First-principles data

1. TaVGe2 (space group Pbam): PET-OMat, harmonic, on a structure that the potential relaxed and DFT didn't lowest optical phonon at Γ (negative if imaginary) by a learned potential 48 cm⁻¹, highest phonon at Γ without the LO shift by a learned potential 344 cm⁻¹, lowest phonon among the waves that double the cell (negative if imaginary) by a learned potential 41 cm⁻¹, most imaginary phonon (negative, or 0 if there is none) by a learned potential 0 cm⁻¹, top of the phonon spectrum by a learned potential 345 cm⁻¹, mean phonon frequency by a learned potential 181 cm⁻¹
2. BiCoGaO6 (space group P321): PET-OMat, harmonic, on a structure that the potential relaxed and DFT didn't lowest optical phonon at Γ (negative if imaginary) by a learned potential 95 cm⁻¹, highest phonon at Γ without the LO shift by a learned potential 656 cm⁻¹, lowest phonon among the waves that double the cell (negative if imaginary) by a learned potential 65 cm⁻¹, most imaginary phonon (negative, or 0 if there is none) by a learned potential 0 cm⁻¹, top of the phonon spectrum by a learned potential 658 cm⁻¹, mean phonon frequency by a learned potential 352 cm⁻¹
3. Sr6Ge (space group P21/m): PET-OMat, harmonic, on a structure that the potential relaxed and DFT didn't lowest optical phonon at Γ (negative if imaginary) by a learned potential 10 cm⁻¹, highest phonon at Γ without the LO shift by a learned potential 149 cm⁻¹, lowest phonon among the waves that double the cell (negative if imaginary) by a learned potential 5 cm⁻¹, most imaginary phonon (negative, or 0 if there is none) by a learned potential 0 cm⁻¹, top of the phonon spectrum by a learned potential 163 cm⁻¹, mean phonon frequency by a learned potential 80 cm⁻¹
4. Cu<sub>5</sub>Ir<sub>3</sub> (space group No. 129): PET-MAD, harmonic, on a structure that the potential relaxed and DFT didn't lowest optical phonon at Γ (negative if imaginary) by a learned potential 7 cm⁻¹, highest phonon at Γ without the LO shift by a learned potential 245 cm⁻¹, lowest phonon among the waves that double the cell (negative if imaginary) by a learned potential 3 cm⁻¹, most imaginary phonon (negative, or 0 if there is none) by a learned potential 0 cm⁻¹, top of the phonon spectrum by a learned potential 250 cm⁻¹, mean phonon frequency by a learned potential 151 cm⁻¹
5. LaTa2NbN6 (space group Cm): PET-MAD, harmonic, on a structure that the potential relaxed and DFT didn't lowest optical phonon at Γ (negative if imaginary) by a learned potential 33 cm⁻¹, highest phonon at Γ without the LO shift by a learned potential 881 cm⁻¹, lowest phonon among the waves that double the cell (negative if imaginary) by a learned potential 21 cm⁻¹, most imaginary phonon (negative, or 0 if there is none) by a learned potential 0 cm⁻¹, top of the phonon spectrum by a learned potential 923 cm⁻¹, mean phonon frequency by a learned potential 355 cm⁻¹
6. ScAlSiO5 (space group P21/c): PET-MAD, harmonic, on a structure that the potential relaxed and DFT didn't lowest optical phonon at Γ (negative if imaginary) by a learned potential 95 cm⁻¹, highest phonon at Γ without the LO shift by a learned potential 1138 cm⁻¹, lowest phonon among the waves that double the cell (negative if imaginary) by a learned potential 55 cm⁻¹, most imaginary phonon (negative, or 0 if there is none) by a learned potential 0 cm⁻¹, top of the phonon spectrum by a learned potential 1261 cm⁻¹, mean phonon frequency by a learned potential 472 cm⁻¹
7. FeSc (space group No. 166): PET-OMat, harmonic, on a structure that the potential relaxed and DFT didn't lowest optical phonon at Γ (negative if imaginary) by a learned potential 17 cm⁻¹, highest phonon at Γ without the LO shift by a learned potential 326 cm⁻¹, lowest phonon among the waves that double the cell (negative if imaginary) by a learned potential 7 cm⁻¹, top of the phonon spectrum by a learned potential 326 cm⁻¹
8. Ag<sub>4</sub>CoS<sub>3</sub> (space group No. 7): PET-MAD, harmonic, on a structure that the potential relaxed and DFT didn't lowest optical phonon at Γ (negative if imaginary) by a learned potential 9 cm⁻¹, highest phonon at Γ without the LO shift by a learned potential 413 cm⁻¹, lowest phonon among the waves that double the cell (negative if imaginary) by a learned potential -15 cm⁻¹, most imaginary phonon (negative, or 0 if there is none) by a learned potential -15 cm⁻¹, top of the phonon spectrum by a learned potential 413 cm⁻¹
9. Ba<sub>2</sub>GaO<sub>3</sub> (space group No. 7): PET-MAD, harmonic, on a structure that the potential relaxed and DFT didn't lowest optical phonon at Γ (negative if imaginary) by a learned potential 35 cm⁻¹, highest phonon at Γ without the LO shift by a learned potential 667 cm⁻¹, lowest phonon among the waves that double the cell (negative if imaginary) by a learned potential 25 cm⁻¹, most imaginary phonon (negative, or 0 if there is none) by a learned potential 0 cm⁻¹, top of the phonon spectrum by a learned potential 672 cm⁻¹, mean phonon frequency by a learned potential 232 cm⁻¹
10. O<sub>3</sub>SScTa (space group No. 12): PET-MAD, harmonic, on a structure that the potential relaxed and DFT didn't lowest optical phonon at Γ (negative if imaginary) by a learned potential 68 cm⁻¹, highest phonon at Γ without the LO shift by a learned potential 740 cm⁻¹, lowest phonon among the waves that double the cell (negative if imaginary) by a learned potential 41 cm⁻¹, most imaginary phonon (negative, or 0 if there is none) by a learned potential 0 cm⁻¹, top of the phonon spectrum by a learned potential 764 cm⁻¹, mean phonon frequency by a learned potential 350 cm⁻¹
11. AlBaSn<sub>3</sub> (space group No. 107): PET-MAD, harmonic, on a structure that the potential relaxed and DFT didn't lowest optical phonon at Γ (negative if imaginary) by a learned potential 45 cm⁻¹, highest phonon at Γ without the LO shift by a learned potential 250 cm⁻¹, lowest phonon among the waves that double the cell (negative if imaginary) by a learned potential 20 cm⁻¹, most imaginary phonon (negative, or 0 if there is none) by a learned potential 0 cm⁻¹, top of the phonon spectrum by a learned potential 253 cm⁻¹, mean phonon frequency by a learned potential 102 cm⁻¹
12. C<sub>3</sub>Mg<sub>4</sub>SeY<sub>2</sub> (space group No. 164), at: M: PET-MAD, harmonic, on a structure that the potential relaxed and DFT didn't lowest optical phonon at Γ (negative if imaginary) by a learned potential 97 cm⁻¹, highest phonon at Γ without the LO shift by a learned potential 529 cm⁻¹, lowest phonon among the waves that double the cell (negative if imaginary) by a learned potential 58 cm⁻¹, most imaginary phonon (negative, or 0 if there is none) by a learned potential 0 cm⁻¹, top of the phonon spectrum by a learned potential 564 cm⁻¹, mean phonon frequency by a learned potential 298 cm⁻¹